Computed values

| compound | space group | case | theory | remark | result |
|---|---|---|---|---|---|
| NbV2W9 | Immm | - | r2SCAN | - | N(E) within ~0.4 eV of EF 0.426 states/eV per atom |
| B2 HfRu | Pm-3m | +1.5% uniaxial strain along [111] | LAK | - | N(E) within ~0.2 eV of EF 0.150 states/eV per atom; avg. Fermi velocity vF 7.532 10⁵ m/s; ΔE vs. the undeformed cell 2.695 meV/atom; uniaxial stress (tension positive) 3.359 GPa |
| Mg3MoN3 | Cmcm | (001) biaxial strain, ε = -0.8% | HSE06 | - | N(E) within ~0.4 eV of EF 0.067 states/eV per atom |
| K2PdNiH6 | P-3m1 | - | MACE-MPA-0 (machine-learned potential) | - | lowest zone-center optical phonon frequency (negative if imaginary) 50.96 cm^-1 |
| Ba2Ir2Al7Cd | P2/m | - | PBEsol | - | calculated bandgap energy 0.00 eV |
| BaSF6 | C2 | - | HSE06 | - | calculated minimum direct energy gap 6.109 eV; median of the energy distribution of optical transitions 12.58 eV |
| PtCo4Al5 | P4/m | - | r2SCAN | doubtful | formation energy per atom -0.67 eV atom⁻¹ |
| BeHg2SeTe2 | Imm2 | - | HSE06 | - | formation energy per atom -0.34 eV atom⁻¹ |
| Ta3PdAu2 | P4/mmm | - | SOGGA11 | - | N(E) within ~0.2 eV of EF 0.638 states/eV per atom |
| Au7Ni2 | P-31m | -1.5% uniaxial strain along [1-100] | SevenNet-l3i5 (machine-learned potential) | - | ΔE vs. the undeformed cell 0.986 meV/atom; uniaxial stress (tension positive) -1.347 GPa |
| Mg2RhAl3 | R-3m | at 10 GPa | PET-OMat-S (machine-learned potential) | - | elastic stiffness constant C44 77.80 GPa; ν_VRH 0.268; longitudinal sound velocity vl (polycrystalline) 7.598 km/s; aggregate shear-wave velocity VS 4.277 km/s; Debye temperature derived from elastic moduli 568.3 K |
| Cu2ZnSiS2Se2 | Fmm2 | - | PBEsol | - | calculated minimum direct energy gap 0.756 eV |